Relaxed structures from a DFT study of these cases:
- C on O's site with added H near the interface of amorphous Al2O3 on β-Ga2O3(-201)
- C on O's site near the interface of amorphous Al2O3 on β-Ga2O3(-201)

They can include metastable forms and reference structures, such as a clean host or a free molecule. Learned potentials proposed many of the starting structures, and made any amorphous part.

A periodic cell (Al48CGa60HO161, charge +1, net moment 2 μB), relaxed in r2SCAN:
271
Lattice="10.5862 0 0 0.3246 10.5813 0 0 0 25.3893" pbc="T T T"
Al 0.459 9.936 0.023
Ga 5.97 8.681 0.122
Ga 3.679 6.659 0.209
Ga 9.879 2.258 0.341
Ga 7.828 0.143 0.415
Ga 1.689 4.238 0.434
O 3.376 4.858 0.824
O 5.446 6.943 0.789
O 7.6 9.079 1.042
O 0.983 2.678 1.089
O 0.395 5.517 1.073
O 4.763 9.951 1.103
O 9.59 0.47 1.179
O 3.879 1.912 1.235
O 6.207 4.019 1.156
O 8.386 6.136 1.161
O 6.651 1.431 1.266
O 2.612 7.689 1.282
O 10.486 8.492 1.308
O 1.848 10.43 1.312
O 8.818 3.385 1.413
Ga 6.459 5.883 2.014
Ga 4.341 3.761 2.078
Ga 2.079 1.602 2.223
Ga 1.039 7.183 2.232
Ga 8.692 8.023 2.179
Ga 3.213 9.275 2.155
Ga 5.071 0.79 2.408
Ga 7.271 2.897 2.472
Ga 9.386 4.946 2.469
Ga 10.844 10.112 2.624
O 4.944 5.305 3.131
O 2.77 3.206 3.17
O 7.125 7.356 3.16
O 3.319 0.385 3.294
O 5.505 2.525 3.328
O 9.896 6.715 3.256
O 7.669 4.638 3.352
O 2.07 6.034 3.431
O 4.285 8.192 3.421
O 1.493 8.83 3.399
O 0.632 1.075 3.489
O 9.262 9.444 3.458
O 6.45 10.26 3.517
O 8.322 1.771 3.604
O 10.519 3.936 3.578
Ga 3.785 6.495 3.94
Ga 5.988 8.535 4.002
Ga 7.795 0.102 4.143
Ga 10.01 2.265 4.136
Ga 1.662 4.357 4.06
Ga 3.196 0.526 5.143
Ga 9.758 6.887 5.119
Ga 5.376 2.653 5.178
Ga 7.562 4.777 5.192
Ga 1.391 8.952 5.232
O 4.89 0.971 5.728
O 9.261 5.22 5.737
O 0.848 7.285 5.748
O 7.067 3.096 5.752
O 3.067 9.443 5.759
O 4.228 3.839 5.949
O 1.491 4.491 5.933
O 3.669 6.609 5.858
O 8.611 8.062 5.942
O 5.865 8.718 5.895
O 7.689 0.269 5.992
O 2.064 1.72 5.959
O 9.868 2.395 5.992
O 6.419 5.965 5.954
O 10.801 10.166 5.962
Ga 4.851 5.391 6.925
Ga 1.904 6.235 6.944
Ga 7.055 7.507 6.943
Ga 4.106 8.356 6.928
Ga 0.515 1.131 6.958
Ga 8.11 2.031 6.98
Ga 2.672 3.259 6.962
Ga 10.294 4.15 6.974
Ga 9.245 9.585 6.959
Ga 6.256 10.487 6.961
O 9.342 0.759 7.972
O 6.541 1.464 8.002
O 0.905 2.904 7.994
O 8.719 3.591 8.007
O 3.108 5.024 7.979
O 0.357 5.659 8.014
O 5.285 7.131 7.966
O 2.546 7.769 7.961
O 7.466 9.251 7.988
O 4.725 9.892 7.989
O 1.54 0.062 8.218
O 3.69 2.194 8.216
O 5.884 4.339 8.224
O 8.092 6.47 8.22
O 10.284 8.535 8.219
Ga 3.237 0.498 8.763
Ga 5.362 2.66 8.758
Ga 7.572 4.818 8.77
Ga 9.796 6.862 8.792
Ga 1.404 8.949 8.767
H 7.461 2.746 9.703
Ga 9.328 0.78 9.819
Ga 0.779 3.055 9.847
Ga 2.977 5.163 9.837
Ga 5.166 7.265 9.821
Ga 7.344 9.383 9.843
O 0.367 1.344 10.406
C 8.014 2.139 10.389
O 2.481 3.486 10.403
O 4.668 5.599 10.423
O 6.851 7.706 10.417
O 9.057 9.752 10.414
O 3.138 0.642 10.633
O 10.218 4.251 10.65
O 1.833 6.354 10.649
O 3.999 8.443 10.603
O 1.264 9.09 10.633
O 6.184 10.58 10.63
O 5.294 2.773 10.653
O 7.479 4.908 10.668
O 9.669 6.984 10.668
Ga 1.377 0.271 11.644
Ga 4.628 9.96 11.619
Ga 3.504 2.429 11.656
Ga 5.684 4.555 11.689
Ga 0.293 5.792 11.68
Ga 7.875 6.676 11.697
Ga 2.464 7.874 11.66
Ga 10.1 8.721 11.683
Ga 6.359 1.504 11.764
Ga 8.707 3.81 11.789
O 1.986 1.814 12.645
O 10.709 10.291 12.621
O 4.711 1.183 12.741
O 6.95 3.287 12.72
O 4.133 3.963 12.658
O 6.327 6.072 12.696
O 8.529 8.182 12.675
O 2.881 9.607 12.672
O 7.535 0.453 12.808
O 9.714 2.572 12.799
O 1.301 4.686 12.85
O 9.115 5.44 12.793
O 0.691 7.534 12.79
O 5.686 8.915 12.828
O 3.468 6.847 12.94
Ga 9.23 0.898 13.362
Ga 0.824 3.008 13.394
Ga 7.366 9.357 13.426
Ga 2.971 5.156 13.465
Ga 5.162 7.275 13.474
Al 2.786 9.735 14.449
Al 4.651 1.212 14.556
Al 6.886 3.387 14.556
Al 9.136 5.518 14.629
Al 0.564 7.651 14.617
O 4.444 10.149 14.937
O 6.293 1.761 14.975
O 8.551 3.885 15.048
O 1.288 0.259 15.135
O 0.19 5.982 15.117
O 9.079 0.988 15.183
O 0.724 2.923 15.213
O 5.667 4.54 15.204
O 2.164 8.241 15.169
O 2.879 5.057 15.269
O 8.003 6.696 15.319
O 5.328 7.382 15.314
O 7.258 9.508 15.256
O 3.512 2.32 15.363
O 9.979 8.766 15.398
Al 6.427 6.086 15.935
Al 1.84 1.723 16.019
Al 7.294 0.69 16.126
Al 4.056 3.905 16.111
Al 9.636 2.747 16.216
Al 5.551 9.063 16.173
Al 10.494 10.363 16.181
Al 8.454 8.306 16.441
Al 1.358 5.167 16.458
O 5.624 0.152 17.042
O 7.955 2.289 17.029
Al 2.335 8.32 16.986
O 0.101 1.389 17.12
O 10.472 4.184 17.183
O 8.711 10.217 17.24
O 1.494 6.791 17.344
O 6.739 8.092 17.339
O 3.945 9.059 17.261
O 2.644 4.178 17.433
O 6.933 5.252 17.395
O 1.032 9.476 17.449
O 2.594 1.044 17.55
O 5.09 3.52 17.662
O 9.304 7.194 17.704
Al 4.083 0.152 17.924
Al 6.97 3.405 18.094
Al 1.065 0.441 18.297
Al 8.213 5.937 18.373
Al 3.806 4.113 18.73
Al 0.321 7.414 18.7
Al 7.787 0.52 18.842
Al 10.215 4.096 18.922
O 8.461 4.243 18.984
Al 6.617 8.26 19.122
O 6.624 1.904 19.157
O 10.695 5.74 19.556
O 2.098 7.903 19.613
O 4.368 0.438 19.668
O 4.17 5.56 19.66
O 7.477 6.797 19.725
O 4.915 8.335 19.714
O 7.539 9.62 19.715
O 9.146 0.68 19.891
O 0.467 2.861 19.851
O 10.294 8.579 19.925
O 1.167 0.165 19.961
O 3.485 2.929 19.999
Al 3.6 7.171 20.12
Al 5.215 2.059 20.279
Al 1.939 3.059 20.821
Al 4.408 9.708 20.8
Al 10.528 1.267 20.911
Al 1.227 9.097 20.854
Al 9.055 9.592 20.879
O 5.814 3.713 20.96
Al 5.028 5.292 21.338
Al 0.324 5.812 21.307
Al 7.983 6.487 21.401
O 1.662 4.651 21.667
O 9.239 5.23 21.838
O 4.082 6.853 21.804
O 2.91 9.416 21.769
O 8.642 8.024 21.93
O 10.597 10.231 21.926
O 5.398 1.468 21.975
O 1.568 1.815 21.956
O 0.905 7.318 21.997
O 6.403 6.232 22.079
O 5.539 9.309 22.088
O 9.494 2.203 22.237
O 8.141 10.543 22.319
Al 6.157 0.061 22.749
Al 5.607 3.129 22.76
O 4.288 4.398 22.76
Al 5.479 7.634 22.829
Al 8.89 3.729 22.897
Al 9.256 0.642 23.217
Al 2.648 4.752 23.168
O 7.191 3.699 23.488
Al 3.1 9.402 23.559
Al 1.736 1.712 23.68
Al 0.977 7.364 23.732
Al 8.622 8.284 23.679
O 6.914 7.955 23.997
O 3.053 0.523 24.102
O 2.061 3.4 24.151
O 2.188 6.122 24.216
O 9.864 7.035 24.239
O 4.263 8.148 24.192
O 1.522 8.946 24.263
O 0.235 1.023 24.361
O 5.269 2.414 24.407
O 9.753 4.137 24.412
O 9.407 9.723 24.407
O 6.199 10.493 24.505
O 8.257 1.67 24.679
Al 4.487 0.969 25.141
Al 6.818 2.879 25.141
Al 9.58 5.652 25.294

A periodic cell (Al48CGa60HO161, charge +3), relaxed in r2SCAN:
271
Lattice="10.5862 0 0 0.3246 10.5813 0 0 0 25.3893" pbc="T T T"
Al 0.475 9.942 0.013
Ga 5.987 8.674 0.114
Ga 3.697 6.65 0.179
Ga 9.905 2.262 0.329
Ga 7.849 0.13 0.416
Ga 1.713 4.233 0.419
O 3.396 4.852 0.836
O 5.461 6.935 0.794
O 1.009 2.679 1.105
O 0.412 5.511 1.08
O 7.605 9.077 1.075
O 4.788 9.93 1.125
O 9.612 0.464 1.195
O 3.911 1.9 1.245
O 6.246 3.996 1.157
O 8.405 6.107 1.167
O 6.677 1.397 1.309
O 2.638 7.664 1.283
O 10.497 8.483 1.324
O 1.876 10.422 1.313
O 8.872 3.351 1.467
Ga 6.488 5.858 1.973
Ga 4.365 3.743 2.065
Ga 3.235 9.257 2.128
Ga 2.113 1.587 2.209
Ga 1.061 7.156 2.204
Ga 8.722 8.009 2.166
Ga 5.108 0.769 2.397
Ga 7.3 2.876 2.466
Ga 9.412 4.931 2.468
Ga 10.867 10.095 2.617
O 4.987 5.277 3.123
O 2.814 3.18 3.187
O 7.171 7.311 3.152
O 3.364 0.37 3.307
O 9.921 6.704 3.263
O 5.547 2.501 3.358
O 7.708 4.592 3.387
O 4.297 8.181 3.428
O 1.524 8.809 3.381
O 0.677 1.053 3.495
O 2.084 6.031 3.45
O 9.285 9.435 3.497
O 10.552 3.947 3.601
O 6.46 10.253 3.582
O 8.332 1.782 3.671
Ga 3.818 6.467 3.888
Ga 6.023 8.493 3.912
Ga 1.702 4.34 4.039
Ga 7.819 0.105 4.14
Ga 10.054 2.26 4.07
Ga 3.258 0.491 5.136
Ga 9.797 6.867 5.11
Ga 5.428 2.629 5.188
Ga 7.618 4.722 5.21
Ga 1.438 8.92 5.193
O 4.946 0.953 5.804
O 9.303 5.212 5.769
O 3.71 6.566 5.834
O 0.869 7.289 5.793
O 5.907 8.62 5.843
O 3.097 9.419 5.785
O 7.092 3.059 5.889
O 1.535 4.469 5.934
O 10.847 10.14 5.92
O 2.148 1.683 5.983
O 9.961 2.381 5.956
O 4.274 3.804 5.967
O 6.476 5.918 5.964
O 8.658 8.04 5.987
O 7.663 0.325 6.057
Ga 6.242 10.249 6.781
Ga 0.594 1.097 6.891
Ga 8.326 2.057 6.928
Ga 4.895 5.367 6.907
Ga 1.958 6.172 6.893
Ga 4.152 8.275 6.872
Ga 9.29 9.581 6.9
Ga 2.716 3.233 6.978
Ga 10.378 4.171 6.983
Ga 7.11 7.421 6.969
O 9.429 0.701 7.924
O 0.952 2.874 7.994
O 8.833 3.576 8.018
O 3.149 4.966 7.991
O 0.414 5.694 8.037
O 5.333 7.113 7.957
O 2.664 7.643 7.956
O 7.477 9.291 7.981
O 4.754 9.853 7.952
O 3.794 2.125 8.191
O 5.952 4.354 8.209
O 1.541 0.001 8.27
O 8.156 6.447 8.252
O 10.353 8.638 8.318
Ga 3.289 0.453 8.801
Ga 7.659 4.773 8.797
Ga 9.845 6.893 8.827
Ga 1.606 8.796 8.78
O 6.961 1.862 8.855
Ga 5.205 2.904 8.952
Ga 10.35 10.573 9.528
Ga 2.894 5.197 9.85
Ga 5.098 7.278 9.822
H 8.646 1.85 9.863
Ga 0.693 3.045 9.851
Ga 7.291 9.393 9.851
C 7.554 1.845 9.979
O 0.269 1.345 10.431
O 2.406 3.509 10.401
O 4.605 5.607 10.418
O 6.802 7.701 10.389
O 1.112 9.233 10.547
O 8.973 9.84 10.466
O 3.078 0.67 10.643
O 1.759 6.447 10.615
O 3.882 8.474 10.558
O 6.073 10.566 10.574
O 10.139 4.268 10.652
O 7.445 4.814 10.662
O 9.619 7.031 10.688
O 5.147 2.875 10.757
Ga 4.57 9.999 11.636
Ga 1.332 0.344 11.716
Ga 6.361 1.545 11.692
Ga 3.441 2.483 11.718
Ga 0.237 5.822 11.677
Ga 7.812 6.722 11.708
Ga 2.415 7.897 11.734
Ga 5.607 4.582 11.76
Ga 9.998 8.751 11.786
Ga 8.643 3.907 11.897
O 4.677 1.203 12.722
O 1.925 1.869 12.671
O 9.653 2.58 12.729
O 6.924 3.325 12.735
O 4.058 4.009 12.724
O 6.279 6.106 12.676
O 8.435 8.218 12.698
O 2.809 9.623 12.671
O 10.668 10.309 12.654
O 7.476 0.472 12.777
O 1.246 4.724 12.832
O 9.076 5.525 12.811
O 0.665 7.589 12.792
O 5.625 8.916 12.796
O 3.433 6.859 12.945
Ga 9.158 0.922 13.357
Ga 0.737 3.057 13.403
Ga 7.276 9.414 13.449
Ga 2.896 5.192 13.519
Ga 5.12 7.295 13.507
Al 2.753 9.761 14.476
Al 4.618 1.244 14.55
Al 6.854 3.416 14.585
Al 9.101 5.569 14.669
Al 0.54 7.686 14.659
O 4.417 10.172 14.915
O 6.256 1.787 14.966
O 8.536 3.92 15.019
O 1.256 0.296 15.126
O 10.751 6.013 15.115
O 9.039 1.015 15.174
O 0.674 2.952 15.206
O 5.636 4.582 15.214
O 2.143 8.264 15.185
O 2.835 5.093 15.306
O 7.96 6.736 15.332
O 5.288 7.412 15.329
O 7.21 9.541 15.266
O 3.475 2.353 15.354
O 9.94 8.796 15.401
Al 1.804 1.756 16.02
Al 6.392 6.126 15.975
Al 7.245 0.732 16.144
Al 4.027 3.926 16.128
Al 9.599 2.78 16.22
Al 5.515 9.098 16.194
Al 10.456 10.398 16.184
Al 1.33 5.193 16.493
Al 8.42 8.334 16.459
O 5.583 0.189 17.038
O 7.912 2.344 16.991
Al 2.307 8.351 17.021
O 0.065 1.423 17.115
O 10.44 4.213 17.186
O 8.671 10.253 17.245
O 1.455 6.82 17.346
O 6.705 8.11 17.345
O 3.916 9.098 17.265
O 6.917 5.267 17.408
O 1 9.516 17.442
O 2.56 1.08 17.549
O 2.615 4.194 17.453
O 5.067 3.534 17.664
O 9.275 7.212 17.708
Al 4.049 0.19 17.934
Al 6.948 3.423 18.102
Al 1.032 0.476 18.3
Al 8.204 5.94 18.385
Al 3.79 4.124 18.742
Al 0.291 7.418 18.707
Al 7.767 0.514 18.869
Al 10.196 4.096 18.929
O 8.444 4.245 18.994
O 6.616 1.906 19.15
Al 6.599 8.259 19.134
O 10.673 5.745 19.558
O 2.093 7.918 19.598
O 4.356 0.451 19.675
O 4.161 5.57 19.667
O 7.464 6.799 19.734
O 4.901 8.341 19.722
O 7.525 9.615 19.733
O 0.456 2.858 19.847
O 9.135 0.677 19.904
O 10.288 8.585 19.93
O 1.157 0.173 19.959
O 3.481 2.934 20.005
Al 3.587 7.179 20.129
Al 5.208 2.064 20.28
Al 1.931 3.055 20.814
Al 1.227 9.106 20.845
Al 4.402 9.716 20.802
Al 10.523 1.265 20.914
Al 9.052 9.585 20.885
O 5.812 3.717 20.956
Al 5.025 5.297 21.336
Al 0.322 5.812 21.307
Al 7.981 6.48 21.405
O 1.657 4.646 21.663
O 4.077 6.856 21.814
O 2.903 9.418 21.768
O 9.242 5.228 21.851
O 8.649 8.014 21.93
O 10.599 10.228 21.935
O 5.406 1.47 21.978
O 1.565 1.812 21.953
O 0.914 7.314 21.995
O 6.402 6.23 22.087
O 5.524 9.314 22.103
O 9.495 2.196 22.247
O 8.144 10.526 22.339
Al 5.612 3.134 22.749
Al 6.157 0.06 22.751
O 4.295 4.4 22.766
Al 5.482 7.631 22.826
Al 8.899 3.727 22.895
Al 9.263 0.635 23.213
Al 2.651 4.749 23.153
O 7.201 3.698 23.482
Al 3.109 9.396 23.552
Al 1.746 1.707 23.669
Al 0.988 7.361 23.726
Al 8.632 8.286 23.671
O 6.926 7.957 24
O 3.061 0.518 24.107
O 2.071 3.393 24.147
O 2.192 6.109 24.225
O 9.876 7.036 24.247
O 4.271 8.139 24.204
O 1.534 8.939 24.272
O 0.245 1.023 24.37
O 5.28 2.418 24.411
O 9.755 4.115 24.433
O 9.413 9.723 24.424
O 6.209 10.494 24.518
O 8.263 1.672 24.703
Al 4.497 0.973 25.125
Al 6.836 2.879 25.112
Al 9.599 5.647 25.287

A periodic cell (Al48CGa60HO161, charge +2, net moment 1 μB), relaxed in r2SCAN:
271
Lattice="10.5862 0 0 0.3246 10.5813 0 0 0 25.3893" pbc="T T T"
Al 0.443 9.936 0.027
Ga 5.95 8.682 0.133
Ga 3.663 6.662 0.219
Ga 9.863 2.256 0.343
Ga 7.806 0.147 0.419
Ga 1.68 4.23 0.456
O 3.367 4.86 0.813
O 5.43 6.946 0.786
O 7.596 9.072 1.024
O 0.972 2.661 1.076
O 0.387 5.508 1.071
O 4.751 9.958 1.098
O 9.574 0.47 1.164
O 3.869 1.915 1.237
O 6.19 4.024 1.158
O 8.377 6.133 1.156
O 6.641 1.442 1.254
O 2.592 7.7 1.274
O 10.475 8.494 1.298
O 1.833 10.432 1.305
O 8.794 3.391 1.39
Ga 6.446 5.885 2.015
Ga 4.331 3.766 2.081
Ga 2.067 1.602 2.229
Ga 1.028 7.189 2.237
Ga 8.681 8.025 2.181
Ga 3.199 9.278 2.16
Ga 5.055 0.797 2.417
Ga 7.259 2.903 2.477
Ga 9.372 4.95 2.473
Ga 10.832 10.115 2.624
O 4.932 5.309 3.128
O 2.752 3.215 3.155
O 7.113 7.36 3.151
O 3.307 0.386 3.294
O 5.496 2.526 3.328
O 9.888 6.719 3.253
O 7.66 4.639 3.352
O 2.062 6.037 3.424
O 4.276 8.194 3.414
O 1.482 8.833 3.396
O 9.25 9.449 3.448
O 0.619 1.078 3.483
O 6.446 10.26 3.504
O 8.317 1.771 3.592
O 10.51 3.933 3.565
Ga 3.776 6.499 3.944
Ga 5.978 8.538 4.001
Ga 7.786 0.105 4.143
Ga 10.001 2.267 4.139
Ga 1.65 4.363 4.06
Ga 3.195 0.523 5.147
Ga 9.757 6.886 5.121
Ga 5.375 2.652 5.181
Ga 7.561 4.775 5.196
Ga 1.389 8.951 5.233
O 4.891 0.967 5.722
O 7.069 3.092 5.747
O 9.262 5.217 5.731
O 0.848 7.284 5.745
O 3.067 9.439 5.756
O 4.226 3.84 5.946
O 1.488 4.491 5.931
O 6.418 5.966 5.95
O 3.667 6.609 5.858
O 8.611 8.063 5.938
O 5.864 8.719 5.892
O 7.688 0.269 5.99
O 2.062 1.721 5.956
O 9.866 2.394 5.992
O 10.8 10.167 5.96
Ga 4.851 5.391 6.922
Ga 1.903 6.235 6.946
Ga 7.055 7.506 6.939
Ga 4.105 8.356 6.93
Ga 0.515 1.13 6.957
Ga 8.109 2.031 6.98
Ga 2.671 3.259 6.958
Ga 10.294 4.151 6.975
Ga 9.245 9.584 6.957
Ga 6.256 10.486 6.962
O 9.342 0.759 7.974
O 6.541 1.463 7.999
O 0.907 2.902 7.992
O 8.719 3.592 8.004
O 3.109 5.022 7.976
O 0.357 5.659 8.014
O 5.288 7.131 7.964
O 2.547 7.769 7.962
O 7.468 9.249 7.986
O 4.725 9.892 7.988
O 1.539 0.064 8.22
O 3.691 2.196 8.215
O 5.884 4.341 8.222
O 8.092 6.471 8.22
O 10.283 8.537 8.222
Ga 3.237 0.499 8.759
Ga 5.364 2.662 8.753
Ga 7.572 4.819 8.767
Ga 9.798 6.862 8.79
Ga 1.405 8.949 8.765
H 7.486 2.735 9.679
Ga 9.339 0.774 9.818
Ga 0.789 3.05 9.843
Ga 2.988 5.158 9.833
Ga 5.177 7.258 9.818
Ga 7.356 9.374 9.839
O 0.372 1.343 10.416
C 8.021 2.138 10.389
O 2.488 3.483 10.408
O 4.676 5.596 10.427
O 6.859 7.702 10.425
O 9.065 9.751 10.424
O 3.147 0.64 10.632
O 1.845 6.348 10.649
O 4.011 8.437 10.604
O 1.275 9.088 10.636
O 6.198 10.571 10.63
O 5.305 2.77 10.65
O 10.23 4.244 10.653
O 7.488 4.905 10.669
O 9.677 6.978 10.67
Ga 1.391 0.265 11.644
Ga 4.641 9.954 11.609
Ga 6.376 1.499 11.749
Ga 3.515 2.425 11.651
Ga 5.696 4.55 11.686
Ga 0.306 5.784 11.673
Ga 7.888 6.669 11.697
Ga 2.478 7.867 11.653
Ga 10.113 8.714 11.681
Ga 8.717 3.803 11.784
O 10.726 10.281 12.631
O 4.728 1.181 12.734
O 2.003 1.806 12.655
O 6.963 3.284 12.723
O 4.149 3.954 12.663
O 6.342 6.063 12.704
O 8.545 8.173 12.682
O 2.902 9.606 12.675
O 7.541 0.453 12.818
O 9.721 2.573 12.812
O 9.127 5.43 12.8
O 0.706 7.527 12.787
O 5.69 8.916 12.839
O 1.311 4.684 12.857
O 3.478 6.844 12.943
Ga 9.242 0.893 13.349
Ga 0.836 3.005 13.389
Ga 7.377 9.351 13.414
Ga 2.985 5.15 13.459
Ga 5.174 7.269 13.467
Al 2.819 9.733 14.445
Al 4.673 1.22 14.536
Al 6.902 3.385 14.548
Al 9.157 5.506 14.63
Al 0.587 7.641 14.603
O 6.312 1.758 14.985
O 4.473 10.163 14.963
O 8.563 3.875 15.073
O 0.209 5.977 15.126
O 1.315 0.246 15.151
O 9.096 0.974 15.182
O 0.74 2.914 15.215
O 5.683 4.53 15.218
O 2.189 8.236 15.16
O 2.899 5.053 15.267
O 8.027 6.687 15.329
O 5.349 7.379 15.312
O 7.281 9.505 15.254
O 3.538 2.319 15.362
O 10.009 8.755 15.398
Al 6.444 6.08 15.934
Al 1.874 1.727 16.004
Al 7.341 0.678 16.085
Al 4.078 3.904 16.108
Al 9.659 2.74 16.224
Al 5.585 9.053 16.17
Al 10.535 10.352 16.159
Al 8.48 8.287 16.426
Al 1.383 5.162 16.451
Al 2.367 8.308 16.962
O 5.698 0.135 17.102
O 0.118 1.374 17.124
O 7.974 2.252 17.061
O 10.498 4.178 17.192
O 8.74 10.193 17.237
O 6.758 8.078 17.341
O 3.972 9.057 17.26
O 2.67 4.167 17.427
O 6.943 5.249 17.401
O 1.53 6.785 17.354
O 2.629 1.043 17.545
O 1.06 9.455 17.46
O 5.115 3.494 17.689
O 9.324 7.196 17.708
Al 4.117 0.146 17.918
Al 6.993 3.408 18.098
Al 1.109 0.436 18.265
Al 8.223 5.944 18.374
Al 7.706 0.471 18.748
Al 3.818 4.11 18.733
Al 0.34 7.432 18.682
Al 10.227 4.116 18.926
O 8.473 4.247 18.987
Al 6.603 8.244 19.117
O 6.655 1.893 19.2
O 10.689 5.769 19.564
O 2.058 7.919 19.64
O 4.366 0.444 19.667
O 4.151 5.567 19.659
O 7.481 6.8 19.729
O 4.899 8.335 19.71
O 7.535 9.61 19.714
O 1.069 0.194 19.944
O 9.115 0.726 19.867
O 0.46 2.887 19.881
O 10.248 8.635 19.911
O 3.476 2.935 20.008
Al 3.574 7.177 20.12
Al 5.203 2.069 20.292
Al 1.941 3.095 20.839
Al 4.406 9.711 20.8
Al 1.199 9.1 20.888
Al 8.987 9.549 20.943
Al 10.563 1.312 20.965
O 5.803 3.72 20.958
Al 5.005 5.298 21.338
Al 0.307 5.826 21.317
Al 7.959 6.478 21.41
O 1.652 4.679 21.681
O 9.224 5.235 21.838
O 4.056 6.865 21.802
O 2.887 9.453 21.757
O 10.559 10.25 21.909
O 5.373 1.476 21.98
O 1.554 1.832 21.964
O 0.857 7.36 21.99
O 8.618 8.018 21.956
O 6.377 6.238 22.076
O 5.532 9.312 22.085
O 9.458 2.204 22.203
O 8.114 10.575 22.281
Al 6.133 0.072 22.755
Al 5.589 3.136 22.771
O 4.269 4.401 22.754
Al 5.455 7.639 22.837
Al 8.867 3.738 22.897
Al 9.224 0.645 23.232
Al 2.638 4.768 23.187
O 7.175 3.706 23.489
Al 3.086 9.417 23.562
Al 1.728 1.723 23.7
Al 0.959 7.376 23.737
Al 8.601 8.251 23.725
O 6.888 7.947 24.001
O 3.044 0.535 24.101
O 2.048 3.411 24.155
O 2.177 6.147 24.205
O 9.853 7.017 24.243
O 4.244 8.164 24.186
O 1.5 8.963 24.246
O 0.212 1.029 24.341
O 5.258 2.417 24.41
O 9.747 4.126 24.397
O 9.385 9.717 24.386
O 6.192 10.496 24.504
O 8.242 1.662 24.655
Al 4.478 0.971 25.152
Al 6.805 2.882 25.154
Al 9.572 5.63 25.301
